DFT results

Ba2VO4 [P21/c], P substituting for O (site 3 of 4), 1 in 16
functional: HSE06
remark: doubtful
calculated widest band gap in the vicinity of the Fermi level: 2.057 eV

Al<sub>2</sub>NP [R3m, #160], (11-20) surface, 5.2-Å-thick slab
functional: LAK
remark: doubtful: it includes the strain energy of another functional's geometry
surface energy: 0.83 J/m2

Pd<sub>4</sub>Pt<sub>5</sub> [I4/mmm, #139]
functional: PBEsol+DMFT
largest long-lived d-shell local moment in the paramagnetic state: 0.097 Bohr magnetons
largest instantaneous d-electron local moment: 0.760 Bohr magnetons
quasiparticle mass renormalisation: 1.073

Sr2SnO2S2 [C2/m], (010) surface, 9.5 Å film
functional: PBEsol
surface energy: 0.82 J/m2

Cu<sub>2</sub>NiPd [R-3m, #166], (10-10) surface, 5.2-Å-thick slab
functional: HSE06
calculated bandgap: 0.00 eV

GeO<sub>4</sub>Zr [P4/nbm, #125]
functional: r2SCAN
calculated bandgap: 4.12 eV

RhRu<sub>3</sub>Y<sub>4</sub> [P4/mmm, #123]
functional: HSE06
electronic DOS in a window of about ±0.4 eV centered on the Fermi energy: 0.468 states/eV per atom

Au<sub>8</sub>CuIn<sub>2</sub> [Immm, #71], (001) surface, 11.8-Å-thick slab
functional: r2SCAN
electronic DOS in a window of about ±0.2 eV centered on the Fermi energy: 0.352 states/eV per atom

F<sub>4</sub>Rb<sub>2</sub>V [I4/mmm, #139], neutral Va<sub>F</sub> defect (next to 2 V), cell size N<sub>atoms</sub> = 28
functional: LDA
remark: doubtful: the moment doesn't fit the electron count, so bands are partly filled on this k-mesh
net spin magnetic moment per cell: 0.523 Bohr magnetons
maximum site-projected spin moment: 2.926 Bohr magnetons

chalcopyrite CuGaSe2 [I-42d], Tl substituting for Ga, 25% Tl
functional: HSE06
calculated widest band gap in the vicinity of the Fermi level: 0.825 eV
calculated occupied-unoccupied gap: 0.825 eV
expt.: undoped CuGaSe2 (chalcopyrite, I-42d): band gap = 1.63 eV (298 K)

BK<sub>2</sub>LiO<sub>3</sub> [C2, #5], Be<sub>B</sub> defect, 1 out of 4
functional: r2SCAN
lattice constant a: 8.770 Å
length of lattice vector b: 6.138 Å
lattice constant c: 7.290 Å
⟨d<sub>NN</sub>⟩ (dopant site, 3-fold coordination): 1.524 Å
change in average atomic volume: 1.469 %

AlLa<sub>2</sub>Pd<sub>6</sub>, thin (10-10)-oriented layer, ≈10-Å-thick layer with the outermost La substituted by Y, indices in the ordered crystal's lattice basis
functional: HSE06
work function Φ: 3.50 eV

CaRb<sub>2</sub>Se<sub>4</sub>Zn<sub>2</sub> [C2/m, #12], (010) surface, 8.2-Å-thick slab
functional: HSE06
electron affinity χ: 2.63 eV

Br<sub>5</sub>ClCs<sub>2</sub>Ti [I4mm, #107], (100) surface, 7.5-Å-thick slab
functional: PBEsol
electron affinity χ: 4.61 eV

Ga4P3Sb [Cm], (010) surface, 7.9 Å film
functional: HISS+SOC
calculated E<sub>g</sub>^dir: 2.258 eV

AlPtRuTi [P4mm, #99], (110) surface, 6.6-Å-thick slab
functional: PET-OMat-S (machine-learned potential)
surface energy: 1.60 J/m2

Co<sub>7</sub>V<sub>3</sub> [C2/m, #12], (100) surface, 6.2-Å-thick slab
functional: PBEsol+SOC
remark: doubtful
magnetic moment per atom: 0.29 μB per atom

LaPt4Au8 [I4/mmm], Ag substituting for Pt, 25% Ag
functional: PBEsol
electronic DOS in a window of about ±0.4 eV centered on the Fermi energy: 0.363 states/eV per atom

CaTlTeI [R3m]
functional: rVV10
electron effective mass: 0.94 m_e

BaNiSn [P2<sub>1</sub>3, #198], (001) surface, 13.7-Å-thick slab
functional: optB86b-vdW
electronic DOS in a window of about ±0.2 eV centered on the Fermi energy: 0.520 states/eV per atom

O<sub>4</sub>Sc<sub>2</sub>Y [Cmcm, #63], neutral v<sub>O</sub> defect (next to 4 Sc), 42-atom host supercell, chemical potentials taken from the elemental phases
functional: HSE06
remark: doubtful: it includes the strain energy of another functional's geometry
E<sub>f</sub>: 6.38 eV

Ag<sub>3</sub>Al<sub>2</sub>CuGa<sub>2</sub>Te<sub>8</sub> [C2, #5]
functional: HSE06
calculated density: 5.565 g cm⁻³
avg. NN distance r<sub>NN</sub>: 2.653 Å
lattice constant a: 8.620 Å
length of lattice vector b: 12.86 Å
lattice constant c: 8.622 Å
cell angle beta (conventional cell): 90.00 degrees

Cd<sub>2</sub>Hg<sub>2</sub>S<sub>3</sub>Se [Cm, #8]
functional: r2SCAN
lattice constant a: 7.317 Å
length of lattice vector b: 4.231 Å
lattice constant c: 13.78 Å
calculated density: 6.236 g cm⁻³
avg. NN distance r<sub>NN</sub>: 2.574 Å
average bond length from S to its 4 closest atoms: 2.567 Å

GaNO<sub>2</sub>Zn<sub>2</sub> [Cmc2<sub>1</sub>, #36], (100) surface, 9.6-Å-thick slab
functional: r2SCAN
surface energy: 0.95 J/m2

Fe<sub>3</sub>Ir, thin (100)-oriented layer, thickness ≈ 8 Å, indexed as {0001} in the underlying hexagonal cell, Co substituted for the outermost Fe
functional: PBEsol
remark: doubtful
electronic DOS in a window of about ±0.2 eV centered on the Fermi energy: 1.452 states/eV per atom
spin polarisation of the electronic states near the Fermi level: -7.34 %
maximum site-projected spin moment: 1.276 Bohr magnetons

ScNbP [Pnma]
functional: HSE06
remark: doubtful: it includes the strain energy of another functional's geometry
heat of formation: -1.22 eV atom⁻¹

TaNb2SiC4 [P3m1]
functional: LDA
electronic DOS in a window of about ±0.4 eV centered on the Fermi energy: 0.421 states/eV per atom

SSe<sub>5</sub>Zn<sub>6</sub> [Pmm2, #25], neutral v<sub>Se</sub> defect (site 3 of 3), 24-atom host supercell, chemical potentials taken from the elemental phases
functional: r2SCAN+D3(BJ)
E<sub>f</sub>: 4.02 eV

CGe<sub>4</sub>Si<sub>11</sub> [Cm, #8], neutral H<sub>i</sub> defect, 32-atom host supercell, chemical potentials taken from the elemental phases
functional: HSE06
remark: doubtful: it includes the strain energy of another functional's geometry
E<sub>f</sub>: -0.34 eV

AgCuF<sub>8</sub>Ti [P3m1, #156]
functional: HSE12s
maximum site-projected spin moment: 0.912 Bohr magnetons

Fe<sub>5</sub>Ni [C2/m, #12]
functional: MACE-MPA-0 (machine-learned potential)
remark: not the ground state
K<sub>0</sub>: 107 GPa

AuInScZn [F-43m, #216], (110) surface, 7.0-Å-thick slab
functional: HSE06
calculated bandgap: 0.00 eV